* Si(001)-(2×1):Cl, reaction GeH4(g) + Cl* → GeH3* + HCl(g) (exchange with a surface group; the two bonds swap partners) at a surface Ge atom next to Si, periodic surface cell, 2.36 nm²: r2SCAN+rVV10 Ge-Ge bond length of the newly formed bond in the product 2.43 Å